Simulation summary

Task: estimate the r²SCAN result for the (112) surface of Rb2AgIn7 [P4mm].
Answer: surface formation energy 0.45 J m-2

Task: estimate the r²SCAN result for the (10-12) face of C14 Laves phase ZrTc2.
Answer: surface formation energy 2.65 J m-2

Task: estimate the r2SCAN+rVV10 result for the (101) surface of C8O4Se2 [Pnnm].
Answer: surface formation energy 0.14 J m-2

Task: estimate the r²SCAN result for the (012) face of CaMg7Cd8Te4Se12 [P1, No. 1].
Answer: surface formation energy 0.39 J m-2

Task: estimate the r²SCAN result for the (110) face of MgZnGe2P4 [I-4, No. 82].
Answer: surface formation energy 0.83 J m-2

Q: What does r²SCAN give for the (130) face of Y2MgGe2 [Cmmm, No. 65]?
A: The surface formation energy is 1.04 J m-2.

Q: What does r²SCAN give for the (010) surface of SiB3 [Imma] (remark: may be polar)?
A: The surface formation energy is 2.13 J m-2.

Q: What does r²SCAN give for the (130) face of La2Ir2Ga [Cmce, No. 64]?
A: The surface formation energy is 1.06 J m-2.

Task: estimate the r²SCAN result for the (21-31) face of NdPt3Al2 [P6/mmm, No. 191].
Answer: surface formation energy 1.65 J m-2

Task: estimate the r²SCAN result for the (100) face of Hf3ZrN [Cm, No. 8].
Answer: surface formation energy 2.17 J m-2

Q: What does r²SCAN give for the (111) face of Cs2K4Zn2O5 [C2/m, No. 12]?
A: The surface formation energy is 0.26 J m-2.

Task: estimate the r²SCAN result for the (33-2) face of MgHg12Cd11O24 [C2/m, No. 12].
Answer: surface formation energy 0.42 J m-2

Task: estimate the r²SCAN result for the (331) face of L21 ScCu2In.
Answer: surface formation energy 1.53 J m-2

Q: What does r2SCAN+rVV10 give for the (021) face of Gd7Ir2Te2 [Imm2, No. 44]?
A: The surface formation energy is 1.02 J m-2.

Q: What does r²SCAN give for the (110) face of Al2IrO6 [P42/mnm, No. 136]?
A: The surface formation energy is 1.00 J m-2.

Q: What does GGA-PBEsol give for the (001) face of Ta2VB4 [Immm, No. 71]?
A: The surface formation energy is 3.80 J m-2.

Q: What does r2SCAN+rVV10 give for the (210) surface of SrSi2 [Pnma]?
A: The surface formation energy is 0.67 J m-2.

Q: What does r²SCAN give for the (212) face of Ti2Ni2In [P42/mnm, No. 136] (no spin)?
A: The surface formation energy is 1.93 J m-2.

Task: estimate the r²SCAN result for the (111) face of BaPbBr2F2 [P4mm, No. 99].
Answer: surface formation energy 0.32 J m-2

Q: What does r2SCAN+rVV10 give for the (010) surface of SrTh3As4 [Pmmm]?
A: The surface formation energy is 0.91 J m-2.

Task: estimate the r²SCAN result for the (101) face of Hg3TeSe2 [Cc, No. 9].
Answer: surface formation energy 0.18 J m-2

Q: What does r2SCAN+rVV10 give for the (10-17) face of pilsenite (Bi4Te3)?
A: The surface formation energy is 0.43 J m-2.

Task: estimate the r2SCAN+rVV10 result for the (111) surface of PbPo [Fm-3m].
Answer: surface formation energy 0.44 J m-2

Task: estimate the r²SCAN result for the (01-12) face of MnZrO3 [R3c, No. 161] (remark: may be polar).
Answer: surface formation energy 1.45 J m-2

Task: estimate the r²SCAN result for the (110) face of Sc2Ni3P4 [Cmce, No. 64] (no spin).
Answer: surface formation energy 0.94 J m-2

Task: estimate the r²SCAN result for the (110) face of Lu3Pd [Pnma, No. 62].
Answer: surface formation energy 1.25 J m-2

Q: What does r2SCAN+rVV10 give for the (110) face of A15 V3Ir?
A: The surface formation energy is 3.71 J m-2.

Task: estimate the r²SCAN result for the (110) face of TiIrGe [Ima2, No. 46].
Answer: surface formation energy 1.66 J m-2

Task: estimate the r²SCAN result for the (31-1) surface of Zn2Sn2SbP3 [C2] (remark: may be polar).
Answer: surface formation energy 0.73 J m-2

Q: What does r2SCAN+rVV10 give for the (001) face of TlAc4Te3 [I4/mmm, No. 139]?
A: The surface formation energy is 0.64 J m-2.

Task: estimate the GGA-PBEsol result for the (411) face of A-site-ordered perovskite CaCu3Ru4O12.
Answer: surface formation energy 1.42 J m-2

Task: estimate the r2SCAN+rVV10 result for the (010) face of Ag3Sn4Se8 [C2/m, No. 12].
Answer: surface formation energy 0.44 J m-2